Relaxed structures from a DFT study of Pt at the coincidence interface of Ru(0001) with bcc Ta(110)

They can include metastable forms and reference structures, such as a clean host or a free molecule. Learned potentials proposed many of the starting structures, and made any amorphous part.

A periodic cell (PtRu83Ta40), relaxed in r2SCAN with the first 22 atoms held:
124
Lattice="-4.0563 7.0257 0 -6.7605 -7.0257 0 -0.5443 -0.341 24.4468" pbc="T T T"
Ta -5.84 -5.061 20.402
Ta -8.843 -3.606 20.443
Ta -6.482 -2.196 20.449
Ta -9.472 -0.865 20.43
Ta -4.063 -0.865 20.43
Ta -7.08 0.648 20.432
Ta -1.671 0.648 20.432
Ta -4.488 1.965 20.402
Ta -7.491 3.42 20.443
Ta -5.131 4.83 20.449
Ru -6.695 -4.581 22.696
Ru -5.197 -2.349 22.712
Ru -7.977 -2.241 22.729
Ru -2.569 -2.241 22.729
Ru -9.255 0.135 22.736
Ru -3.846 0.135 22.736
Ru -7.994 2.344 22.735
Ru -2.585 2.344 22.735
Ru -5.344 2.445 22.696
Ru -3.846 4.677 22.712
Ru -6.494 -0.021 22.759
Ru -1.085 -0.021 22.759
Ru -6.046 -5.843 0.427
Ru -7.431 -3.503 0.419
Ru -4.717 -3.525 0.414
Ru -8.764 -1.156 0.42
Ru -6.045 -1.19 0.426
Ru -3.356 -1.157 0.421
Ru -7.378 1.16 0.443
Ru -4.695 1.183 0.427
Ru -1.969 1.161 0.441
Ru -6.078 3.523 0.422
Ru -3.365 3.5 0.41
Ru -4.693 5.835 0.426
Ru -6.064 -4.287 2.53
Ru -7.411 -1.952 2.524
Ru -4.698 -1.96 2.524
Ru -2.003 -1.952 2.525
Ru -8.756 0.389 2.53
Ru -6.048 0.381 2.534
Ru -3.347 0.39 2.528
Ru -0.639 0.381 2.532
Ru -7.413 2.727 2.529
Ru -4.711 2.739 2.53
Ru -2.004 2.728 2.535
Ru -3.346 5.066 2.523
Ru -6.06 -5.858 4.673
Ru -7.413 -3.519 4.675
Ru -4.71 -3.517 4.675
Ru -8.765 -1.175 4.678
Ru -6.058 -1.175 4.673
Ru -3.357 -1.177 4.671
Ru -7.414 1.166 4.671
Ru -4.71 1.167 4.672
Ru -2.005 1.165 4.668
Ru -6.063 3.506 4.676
Ru -3.36 3.51 4.673
Ru -4.706 5.851 4.672
Ru -6.058 -4.3 6.818
Ru -7.405 -1.964 6.807
Ru -4.706 -1.956 6.818
Ru -1.999 -1.966 6.811
Ru -8.773 0.378 6.82
Ru -6.07 0.392 6.815
Ru -3.362 0.379 6.809
Ru -0.664 0.39 6.809
Ru -7.421 2.731 6.822
Ru -4.71 2.724 6.816
Ru -2.01 2.732 6.819
Ru -3.357 5.072 6.811
Ru -6.084 -5.87 8.926
Ru -7.41 -3.53 8.909
Ru -4.722 -3.504 8.928
Ru -8.735 -1.197 8.912
Ru -6.06 -1.168 8.916
Ru -3.329 -1.191 8.903
Ru -7.448 1.173 8.921
Ru -4.723 1.152 8.927
Ru -2.041 1.171 8.901
Ru -6.065 3.484 8.926
Ru -3.376 3.521 8.903
Ru -4.71 5.855 8.915
Ru -6.041 -4.363 11.086
Ru -7.287 -2.007 11.071
Ru -4.66 -1.877 11.059
Ru -8.825 0.328 11.057
Ru -3.417 0.322 11.067
Ru -6.161 0.439 11.064
Ru -0.73 0.414 11.057
Ru -4.716 2.655 11.081
Ru -7.465 2.768 11.072
Ru -5.96 4.979 11.058
Ru -3.345 5.165 11.058
Pt -2.061 2.769 11.154
Ta -7.361 -4.285 13.388
Ta -4.97 -2.937 13.36
Ta -8.006 -1.43 13.379
Ta -2.599 -1.437 13.376
Ta -10.827 -0.133 13.387
Ta -5.415 -0.13 13.382
Ta -3.004 1.338 13.383
Ta -8.419 1.35 13.364
Ta -6.038 2.74 13.352
Ta -3.629 4.084 13.355
Ta -5.895 -4.993 15.741
Ta -8.865 -3.609 15.726
Ta -6.454 -2.195 15.738
Ta -9.423 -0.79 15.732
Ta -4.016 -0.787 15.73
Ta -6.966 0.605 15.743
Ta -1.557 0.606 15.749
Ta -4.554 2.034 15.728
Ta -7.51 3.418 15.728
Ta -5.103 4.834 15.736
Ta -7.38 -4.317 18.054
Ta -4.974 -2.894 18.071
Ta -7.934 -1.518 18.07
Ta -2.526 -1.517 18.071
Ta -10.926 -0.091 18.07
Ta -5.519 -0.089 18.069
Ta -8.474 1.313 18.073
Ta -3.067 1.311 18.073
Ta -6.027 2.708 18.051
Ta -3.622 4.128 18.07

A periodic cell (PtRu83Ta40), relaxed in r2SCAN with the first 22 atoms held:
124
Lattice="-4.0563 7.0257 0 -6.7605 -7.0257 0 -0.5443 -0.341 24.4468" pbc="T T T"
Ta -5.84 -5.061 20.402
Ta -8.843 -3.606 20.443
Ta -6.482 -2.196 20.449
Ta -9.472 -0.865 20.43
Ta -4.063 -0.865 20.43
Ta -7.08 0.648 20.432
Ta -1.671 0.648 20.432
Ta -4.488 1.965 20.402
Ta -7.491 3.42 20.443
Ta -5.131 4.83 20.449
Ru -6.695 -4.581 22.696
Ru -5.197 -2.349 22.712
Ru -7.977 -2.241 22.729
Ru -2.569 -2.241 22.729
Ru -9.255 0.135 22.736
Ru -3.846 0.135 22.736
Ru -7.994 2.344 22.735
Ru -2.585 2.344 22.735
Ru -5.344 2.445 22.696
Ru -3.846 4.677 22.712
Ru -6.494 -0.021 22.759
Ru -1.085 -0.021 22.759
Ru -6.041 -5.84 0.427
Ru -7.423 -3.499 0.422
Ru -4.711 -3.523 0.414
Ru -8.757 -1.153 0.419
Ru -6.039 -1.188 0.426
Ru -3.349 -1.153 0.42
Ru -7.372 1.164 0.443
Ru -4.689 1.186 0.425
Ru -1.963 1.164 0.443
Ru -6.071 3.526 0.419
Ru -3.36 3.503 0.411
Ru -4.687 5.839 0.425
Ru -6.052 -4.282 2.53
Ru -4.687 -1.955 2.524
Ru -7.399 -1.946 2.526
Ru -1.99 -1.947 2.524
Ru -8.744 0.395 2.53
Ru -6.035 0.387 2.531
Ru -3.336 0.395 2.528
Ru -0.628 0.386 2.534
Ru -7.4 2.733 2.528
Ru -4.7 2.744 2.537
Ru -1.992 2.734 2.528
Ru -3.335 5.071 2.523
Ru -6.043 -5.849 4.67
Ru -7.396 -3.51 4.676
Ru -4.693 -3.509 4.674
Ru -8.747 -1.167 4.672
Ru -6.041 -1.168 4.672
Ru -3.339 -1.168 4.673
Ru -7.397 1.174 4.675
Ru -4.692 1.176 4.668
Ru -1.987 1.174 4.675
Ru -6.045 3.515 4.675
Ru -3.34 3.517 4.672
Ru -4.688 5.86 4.678
Ru -6.037 -4.29 6.82
Ru -7.382 -1.953 6.813
Ru -1.976 -1.953 6.808
Ru -4.682 -1.947 6.819
Ru -8.745 0.391 6.815
Ru -6.047 0.401 6.81
Ru -3.339 0.388 6.809
Ru -0.642 0.403 6.816
Ru -7.396 2.742 6.821
Ru -4.683 2.734 6.816
Ru -1.986 2.743 6.818
Ru -3.328 5.082 6.812
Ru -6.048 -5.859 8.92
Ru -7.385 -3.519 8.929
Ru -4.693 -3.497 8.925
Ru -8.711 -1.18 8.904
Ru -6.03 -1.156 8.917
Ru -3.303 -1.18 8.901
Ru -7.418 1.19 8.925
Ru -4.698 1.163 8.911
Ru -2.014 1.19 8.925
Ru -6.037 3.504 8.91
Ru -3.332 3.538 8.9
Ru -4.677 5.869 8.917
Ru -6.004 -4.349 11.067
Ru -7.26 -2.003 11.077
Ru -10.051 -1.881 11.064
Ru -4.643 -1.889 11.06
Ru -8.8 0.327 11.059
Ru -3.364 0.305 11.061
Ru -6.126 0.435 11.059
Ru -0.698 0.49 11.051
Pt -4.65 2.684 11.144
Ru -7.429 2.782 11.098
Ru -1.996 2.795 11.088
Ru -5.951 5.048 11.059
Ta -7.412 -4.326 13.354
Ta -5.007 -2.973 13.36
Ta -8.055 -1.475 13.381
Ta -2.645 -1.476 13.383
Ta -10.876 -0.177 13.374
Ta -5.469 -0.182 13.38
Ta -8.461 1.318 13.371
Ta -3.043 1.318 13.364
Ta -6.082 2.7 13.39
Ta -3.651 4.064 13.375
Ta -5.937 -5.012 15.728
Ta -8.891 -3.63 15.729
Ta -6.484 -2.214 15.743
Ta -9.453 -0.808 15.732
Ta -4.044 -0.807 15.732
Ta -6.997 0.586 15.741
Ta -1.588 0.581 15.737
Ta -4.58 2.013 15.726
Ta -7.549 3.397 15.74
Ta -5.133 4.809 15.745
Ta -7.396 -4.327 18.051
Ta -4.99 -2.908 18.072
Ta -7.95 -1.527 18.072
Ta -2.542 -1.527 18.072
Ta -10.943 -0.1 18.069
Ta -5.534 -0.1 18.069
Ta -8.491 1.298 18.071
Ta -3.081 1.301 18.07
Ta -6.042 2.698 18.053
Ta -3.636 4.12 18.072

A periodic cell (PtRu83Ta40), relaxed in r2SCAN with the first 22 atoms held:
124
Lattice="-4.0563 7.0257 0 -6.7605 -7.0257 0 -0.5443 -0.341 24.4468" pbc="T T T"
Ta -5.84 -5.061 20.402
Ta -8.843 -3.606 20.443
Ta -6.482 -2.196 20.449
Ta -9.472 -0.865 20.43
Ta -4.063 -0.865 20.43
Ta -7.08 0.648 20.432
Ta -1.671 0.648 20.432
Ta -4.488 1.965 20.402
Ta -7.491 3.42 20.443
Ta -5.131 4.83 20.449
Ru -6.695 -4.581 22.696
Ru -5.197 -2.349 22.712
Ru -7.977 -2.241 22.729
Ru -2.569 -2.241 22.729
Ru -9.255 0.135 22.736
Ru -3.846 0.135 22.736
Ru -7.994 2.344 22.735
Ru -2.585 2.344 22.735
Ru -5.344 2.445 22.696
Ru -3.846 4.677 22.712
Ru -6.494 -0.021 22.759
Ru -1.085 -0.021 22.759
Ru -6.037 -5.837 0.427
Ru -7.42 -3.496 0.422
Ru -4.708 -3.519 0.413
Ru -8.755 -1.15 0.417
Ru -6.035 -1.184 0.426
Ru -3.346 -1.15 0.42
Ru -7.369 1.168 0.443
Ru -4.686 1.189 0.428
Ru -1.96 1.167 0.443
Ru -6.069 3.529 0.422
Ru -3.356 3.507 0.411
Ru -4.683 5.841 0.422
Ru -6.047 -4.276 2.531
Ru -7.394 -1.94 2.525
Ru -4.681 -1.949 2.525
Ru -1.984 -1.94 2.524
Ru -8.74 0.401 2.528
Ru -6.031 0.392 2.533
Ru -3.331 0.401 2.528
Ru -0.622 0.392 2.532
Ru -7.395 2.74 2.529
Ru -1.986 2.74 2.527
Ru -4.694 2.751 2.529
Ru -3.329 5.077 2.531
Ru -6.036 -5.839 4.674
Ru -7.388 -3.503 4.68
Ru -4.686 -3.501 4.675
Ru -8.739 -1.158 4.671
Ru -6.032 -1.158 4.67
Ru -3.332 -1.159 4.672
Ru -7.387 1.184 4.671
Ru -4.683 1.186 4.667
Ru -1.98 1.183 4.67
Ru -6.038 3.524 4.679
Ru -3.333 3.524 4.672
Ru -4.682 5.869 4.671
Ru -6.03 -4.28 6.825
Ru -7.37 -1.94 6.805
Ru -4.673 -1.933 6.817
Ru -1.964 -1.94 6.807
Ru -8.734 0.402 6.807
Ru -6.036 0.413 6.812
Ru -3.329 0.401 6.813
Ru -0.633 0.414 6.811
Ru -4.676 2.747 6.815
Ru -7.384 2.755 6.824
Ru -1.978 2.752 6.821
Ru -3.32 5.094 6.812
Ru -6.036 -5.849 8.923
Ru -7.381 -3.501 8.935
Ru -4.682 -3.477 8.919
Ru -8.691 -1.158 8.888
Ru -3.289 -1.17 8.908
Ru -6.022 -1.143 8.919
Ru -7.403 1.2 8.917
Ru -4.681 1.186 8.918
Ru -2.001 1.196 8.918
Ru -6.021 3.523 8.933
Ru -3.331 3.546 8.902
Ru -4.67 5.891 8.901
Ru -6.071 0.509 11.04
Ru -5.989 -4.333 11.062
Ru -7.245 -1.996 11.094
Pt -10.031 -1.861 11.12
Ru -4.629 -1.873 11.056
Ru -3.372 0.344 11.061
Ru -8.739 0.396 11.054
Ru -0.697 0.531 11.069
Ru -4.634 2.701 11.078
Ru -7.436 2.782 11.083
Ru -2.009 2.766 11.078
Ru -5.934 5.048 11.072
Ta -7.42 -4.353 13.349
Ta -5.03 -2.979 13.354
Ta -8.073 -1.492 13.39
Ta -2.667 -1.502 13.381
Ta -10.904 -0.203 13.379
Ta -5.493 -0.193 13.368
Ta -8.481 1.305 13.376
Ta -3.058 1.294 13.384
Ta -6.072 2.679 13.351
Ta -3.669 4.007 13.408
Ta -5.945 -5.027 15.723
Ta -8.9 -3.651 15.739
Ta -6.494 -2.228 15.741
Ta -9.466 -0.828 15.736
Ta -4.059 -0.83 15.73
Ta -7.011 0.566 15.736
Ta -1.599 0.563 15.743
Ta -4.593 1.993 15.731
Ta -7.552 3.379 15.729
Ta -5.144 4.789 15.749
Ta -7.4 -4.337 18.052
Ta -4.995 -2.915 18.069
Ta -7.956 -1.536 18.071
Ta -2.549 -1.54 18.072
Ta -10.947 -0.11 18.07
Ta -5.539 -0.108 18.067
Ta -8.496 1.291 18.069
Ta -3.087 1.288 18.073
Ta -6.049 2.687 18.054
Ta -3.643 4.108 18.076

A periodic cell (PtRu83Ta40), relaxed in r2SCAN with the first 22 atoms held:
124
Lattice="-4.0563 7.0257 0 -6.7605 -7.0257 0 -0.5443 -0.341 24.4468" pbc="T T T"
Ta -5.84 -5.061 20.402
Ta -8.843 -3.606 20.443
Ta -6.482 -2.196 20.449
Ta -9.472 -0.865 20.43
Ta -4.063 -0.865 20.43
Ta -7.08 0.648 20.432
Ta -1.671 0.648 20.432
Ta -4.488 1.965 20.402
Ta -7.491 3.42 20.443
Ta -5.131 4.83 20.449
Ru -6.695 -4.581 22.696
Ru -5.197 -2.349 22.712
Ru -7.977 -2.241 22.729
Ru -2.569 -2.241 22.729
Ru -9.255 0.135 22.736
Ru -3.846 0.135 22.736
Ru -7.994 2.344 22.735
Ru -2.585 2.344 22.735
Ru -5.344 2.445 22.696
Ru -3.846 4.677 22.712
Ru -6.494 -0.021 22.759
Ru -1.085 -0.021 22.759
Ru -6.042 -5.844 0.427
Ru -7.425 -3.503 0.421
Ru -4.713 -3.526 0.414
Ru -8.759 -1.157 0.419
Ru -6.04 -1.191 0.425
Ru -3.351 -1.156 0.417
Ru -7.374 1.16 0.443
Ru -4.689 1.182 0.425
Ru -1.965 1.16 0.44
Ru -6.074 3.522 0.421
Ru -3.361 3.5 0.413
Ru -4.688 5.835 0.425
Ru -6.056 -4.287 2.53
Ru -7.403 -1.953 2.526
Ru -4.69 -1.961 2.522
Ru -1.994 -1.954 2.525
Ru -8.748 0.388 2.53
Ru -6.039 0.379 2.532
Ru -3.339 0.388 2.535
Ru -0.631 0.38 2.532
Ru -7.404 2.727 2.528
Ru -4.703 2.737 2.529
Ru -1.996 2.727 2.528
Ru -3.338 5.064 2.525
Ru -6.049 -5.858 4.668
Ru -7.402 -3.52 4.676
Ru -4.699 -3.519 4.675
Ru -8.754 -1.178 4.672
Ru -6.047 -1.177 4.676
Ru -3.345 -1.18 4.67
Ru -7.402 1.164 4.669
Ru -4.698 1.168 4.665
Ru -1.993 1.165 4.668
Ru -6.049 3.505 4.674
Ru -3.346 3.508 4.68
Ru -4.692 5.848 4.674
Ru -6.046 -4.303 6.82
Ru -7.388 -1.965 6.814
Ru -4.691 -1.958 6.811
Ru -1.98 -1.969 6.805
Ru -8.755 0.379 6.814
Ru -6.058 0.391 6.809
Ru -3.349 0.377 6.809
Ru -0.647 0.39 6.807
Ru -7.403 2.728 6.822
Ru -4.695 2.722 6.817
Ru -1.992 2.729 6.821
Ru -3.339 5.069 6.818
Ru -6.059 -5.872 8.92
Ru -7.398 -3.532 8.928
Ru -4.704 -3.505 8.919
Ru -8.718 -1.193 8.905
Ru -6.042 -1.165 8.925
Ru -3.313 -1.206 8.884
Ru -7.428 1.17 8.922
Ru -4.711 1.152 8.909
Ru -2.017 1.171 8.901
Ru -6.047 3.493 8.924
Ru -3.349 3.519 8.921
Ru -4.693 5.855 8.922
Ru -0.686 0.452 11.047
Ru -6.004 -4.353 11.067
Ru -7.291 -2.035 11.074
Ru -10.051 -1.889 11.056
Ru -4.666 -1.937 11.055
Ru -8.804 0.329 11.057
Pt -3.391 0.32 11.115
Ru -6.133 0.47 11.066
Ru -4.677 2.684 11.06
Ru -7.449 2.769 11.076
Ru -2.035 2.759 11.084
Ru -5.91 4.963 11.095
Ta -7.405 -4.303 13.348
Ta -4.994 -2.952 13.36
Ta -8.036 -1.455 13.379
Ta -2.631 -1.451 13.387
Ta -5.455 -0.155 13.382
Ta -10.853 -0.144 13.375
Ta -8.431 1.333 13.366
Ta -3.039 1.372 13.427
Ta -6.051 2.729 13.351
Ta -3.655 4.089 13.363
Ta -5.92 -4.993 15.727
Ta -8.883 -3.609 15.73
Ta -6.47 -2.197 15.741
Ta -9.441 -0.788 15.73
Ta -4.033 -0.789 15.734
Ta -6.985 0.596 15.74
Ta -1.574 0.604 15.746
Ta -4.574 2.036 15.741
Ta -7.528 3.411 15.725
Ta -5.121 4.83 15.744
Ta -7.387 -4.316 18.054
Ta -4.981 -2.899 18.07
Ta -7.945 -1.521 18.07
Ta -2.536 -1.518 18.072
Ta -10.936 -0.088 18.069
Ta -5.528 -0.092 18.069
Ta -8.483 1.309 18.07
Ta -3.074 1.312 18.075
Ta -6.037 2.707 18.053
Ta -3.631 4.131 18.073

A periodic cell (PtRu83Ta40), relaxed in r2SCAN with the first 22 atoms held:
124
Lattice="-4.0563 7.0257 0 -6.7605 -7.0257 0 -0.5443 -0.341 24.4468" pbc="T T T"
Ta -5.84 -5.061 20.402
Ta -8.843 -3.606 20.443
Ta -6.482 -2.196 20.449
Ta -9.472 -0.865 20.43
Ta -4.063 -0.865 20.43
Ta -7.08 0.648 20.432
Ta -1.671 0.648 20.432
Ta -4.488 1.965 20.402
Ta -7.491 3.42 20.443
Ta -5.131 4.83 20.449
Ru -6.695 -4.581 22.696
Ru -5.197 -2.349 22.712
Ru -7.977 -2.241 22.729
Ru -2.569 -2.241 22.729
Ru -9.255 0.135 22.736
Ru -3.846 0.135 22.736
Ru -7.994 2.344 22.735
Ru -2.585 2.344 22.735
Ru -5.344 2.445 22.696
Ru -3.846 4.677 22.712
Ru -6.494 -0.021 22.759
Ru -1.085 -0.021 22.759
Ru -6.043 -5.84 0.425
Ru -7.426 -3.5 0.421
Ru -4.714 -3.523 0.413
Ru -8.76 -1.154 0.419
Ru -6.041 -1.188 0.425
Ru -3.352 -1.153 0.42
Ru -7.374 1.164 0.444
Ru -4.691 1.186 0.427
Ru -1.965 1.164 0.441
Ru -6.074 3.526 0.422
Ru -3.362 3.502 0.413
Ru -4.689 5.838 0.423
Ru -6.057 -4.282 2.529
Ru -4.692 -1.955 2.524
Ru -7.404 -1.947 2.527
Ru -1.995 -1.946 2.524
Ru -8.75 0.394 2.529
Ru -6.041 0.386 2.533
Ru -3.34 0.395 2.529
Ru -0.633 0.386 2.539
Ru -7.405 2.734 2.529
Ru -4.705 2.744 2.529
Ru -1.997 2.734 2.527
Ru -3.339 5.071 2.522
Ru -6.05 -5.849 4.666
Ru -7.403 -3.509 4.68
Ru -4.7 -3.509 4.675
Ru -8.755 -1.169 4.677
Ru -6.048 -1.168 4.673
Ru -3.348 -1.169 4.674
Ru -7.404 1.174 4.671
Ru -4.7 1.177 4.667
Ru -1.997 1.175 4.668
Ru -6.052 3.515 4.676
Ru -3.349 3.517 4.675
Ru -4.696 5.857 4.672
Ru -6.044 -4.291 6.816
Ru -7.392 -1.956 6.814
Ru -1.984 -1.954 6.808
Ru -4.69 -1.944 6.817
Ru -8.757 0.393 6.81
Ru -6.06 0.402 6.811
Ru -3.352 0.391 6.807
Ru -0.652 0.404 6.808
Ru -7.405 2.741 6.825
Ru -4.695 2.734 6.821
Ru -2.001 2.745 6.818
Ru -3.343 5.079 6.815
Ru -6.058 -5.851 8.902
Ru -7.399 -3.523 8.932
Ru -4.704 -3.491 8.921
Ru -8.722 -1.18 8.904
Ru -6.046 -1.156 8.918
Ru -3.31 -1.176 8.909
Ru -7.431 1.185 8.922
Ru -4.712 1.163 8.921
Ru -2.036 1.199 8.898
Ru -6.046 3.507 8.926
Ru -3.356 3.531 8.923
Ru -4.693 5.868 8.903
Ru -5.986 -4.324 11.074
Ru -7.28 -2.019 11.073
Ru -4.652 -1.885 11.058
Ru -8.802 0.337 11.06
Ru -3.42 0.348 11.069
Ru -6.129 0.469 11.054
Pt -0.72 0.476 11.101
Ru -4.668 2.663 11.077
Ru -7.435 2.787 11.073
Ru -2.061 2.814 11.093
Ru -5.94 4.995 11.075
Ru -3.293 5.124 11.059
Ta -7.399 -4.311 13.344
Ta -4.994 -2.961 13.359
Ta -8.038 -1.474 13.386
Ta -2.633 -1.471 13.378
Ta -10.844 -0.174 13.435
Ta -5.452 -0.163 13.376
Ta -8.437 1.318 13.364
Ta -3.044 1.331 13.373
Ta -6.052 2.712 13.35
Ta -3.648 4.068 13.37
Ta -5.922 -5.016 15.724
Ta -8.877 -3.631 15.73
Ta -6.47 -2.214 15.741
Ta -4.036 -0.808 15.728
Ta -6.981 0.587 15.74
Ta -1.578 0.586 15.744
Ta -4.573 2.018 15.726
Ta -7.531 3.397 15.728
Ta -5.119 4.818 15.745
Ta -9.43 -0.812 15.753
Ta -7.388 -4.327 18.052
Ta -4.983 -2.908 18.069
Ta -7.942 -1.528 18.073
Ta -2.537 -1.528 18.071
Ta -10.937 -0.098 18.073
Ta -5.526 -0.099 18.067
Ta -8.483 1.303 18.071
Ta -3.075 1.301 18.071
Ta -6.036 2.7 18.051
Ta -3.63 4.117 18.073

A periodic cell (PtRu83Ta40), relaxed in r2SCAN with the first 22 atoms held:
124
Lattice="-4.0563 7.0257 0 -6.7605 -7.0257 0 -0.5443 -0.341 24.4468" pbc="T T T"
Ta -5.84 -5.061 20.402
Ta -8.843 -3.606 20.443
Ta -6.482 -2.196 20.449
Ta -9.472 -0.865 20.43
Ta -4.063 -0.865 20.43
Ta -7.08 0.648 20.432
Ta -1.671 0.648 20.432
Ta -4.488 1.965 20.402
Ta -7.491 3.42 20.443
Ta -5.131 4.83 20.449
Ru -6.695 -4.581 22.696
Ru -5.197 -2.349 22.712
Ru -7.977 -2.241 22.729
Ru -2.569 -2.241 22.729
Ru -9.255 0.135 22.736
Ru -3.846 0.135 22.736
Ru -7.994 2.344 22.735
Ru -2.585 2.344 22.735
Ru -5.344 2.445 22.696
Ru -3.846 4.677 22.712
Ru -6.494 -0.021 22.759
Ru -1.085 -0.021 22.759
Ru -6.042 -5.842 0.427
Ru -7.425 -3.502 0.419
Ru -4.713 -3.525 0.414
Ru -8.758 -1.156 0.418
Ru -6.04 -1.19 0.423
Ru -3.35 -1.156 0.42
Ru -7.373 1.162 0.443
Ru -4.689 1.183 0.427
Ru -1.965 1.161 0.444
Ru -6.073 3.524 0.421
Ru -3.361 3.5 0.414
Ru -4.688 5.836 0.426
Ru -6.054 -4.286 2.53
Ru -7.401 -1.952 2.53
Ru -4.689 -1.96 2.523
Ru -1.993 -1.952 2.526
Ru -8.746 0.39 2.528
Ru -6.038 0.381 2.532
Ru -3.339 0.39 2.529
Ru -0.63 0.381 2.532
Ru -7.403 2.729 2.529
Ru -4.703 2.74 2.531
Ru -1.994 2.729 2.527
Ru -3.336 5.067 2.523
Ru -6.046 -5.856 4.667
Ru -7.4 -3.52 4.673
Ru -4.696 -3.517 4.68
Ru -8.752 -1.174 4.67
Ru -6.043 -1.174 4.671
Ru -3.343 -1.175 4.672
Ru -7.401 1.168 4.675
Ru -4.695 1.171 4.667
Ru -1.993 1.167 4.67
Ru -6.048 3.509 4.677
Ru -3.345 3.51 4.677
Ru -4.692 5.851 4.671
Ru -6.042 -4.302 6.817
Ru -7.385 -1.964 6.806
Ru -4.687 -1.952 6.816
Ru -1.979 -1.96 6.813
Ru -8.754 0.382 6.811
Ru -6.051 0.393 6.808
Ru -3.345 0.381 6.813
Ru -0.645 0.392 6.811
Ru -7.403 2.732 6.826
Ru -4.689 2.728 6.821
Ru -1.994 2.731 6.817
Ru -3.336 5.073 6.813
Ru -6.059 -5.868 8.918
Ru -7.391 -3.544 8.904
Ru -4.704 -3.5 8.931
Ru -8.716 -1.185 8.885
Ru -6.03 -1.165 8.904
Ru -3.307 -1.189 8.906
Ru -7.427 1.172 8.923
Ru -4.704 1.157 8.918
Ru -2.019 1.177 8.919
Ru -6.042 3.497 8.927
Ru -3.347 3.528 8.924
Ru -4.688 5.859 8.918
Ru -5.988 -4.396 11.085
Pt -7.285 -2.032 11.115
Ru -10.057 -1.881 11.058
Ru -4.621 -1.893 11.066
Ru -8.815 0.347 11.063
Ru -3.389 0.34 11.062
Ru -6.098 0.478 11.059
Ru -0.715 0.463 11.055
Ru -4.665 2.662 11.063
Ru -2.054 2.743 11.081
Ru -7.439 2.776 11.079
Ru -5.922 5 11.074
Ta -7.403 -4.308 13.345
Ta -6.049 2.717 13.347
Ta -4.983 -2.953 13.357
Ta -2.628 -1.457 13.379
Ta -8.053 -1.441 13.44
Ta -10.862 -0.146 13.386
Ta -5.445 -0.149 13.382
Ta -8.443 1.336 13.379
Ta -3.035 1.339 13.369
Ta -3.651 4.085 13.354
Ta -5.928 -4.994 15.731
Ta -8.885 -3.611 15.723
Ta -6.475 -2.2 15.74
Ta -4.033 -0.794 15.73
Ta -6.987 0.592 15.745
Ta -1.58 0.597 15.74
Ta -4.571 2.029 15.728
Ta -7.528 3.409 15.726
Ta -5.126 4.823 15.742
Ta -9.454 -0.788 15.75
Ta -7.392 -4.319 18.052
Ta -4.985 -2.899 18.07
Ta -7.944 -1.521 18.075
Ta -2.538 -1.521 18.07
Ta -10.94 -0.092 18.072
Ta -5.528 -0.091 18.07
Ta -8.486 1.31 18.074
Ta -3.076 1.311 18.07
Ta -6.039 2.704 18.05
Ta -3.634 4.124 18.072
